Ti5VC2 (Pm, no. 6) / r²SCAN / D(E) averaged from about 0.2 eV below to about 0.2 eV above E_F 0.722 states/eV per atom
TiNbCd8 (P4/m) / r²SCAN / D(E) averaged from about 0.2 eV below to about 0.2 eV above E_F 0.443 states/eV per atom / spin polarization near E_F -9.07 % / largest atomic spin magnetic moment 1.848 Bohr magnetons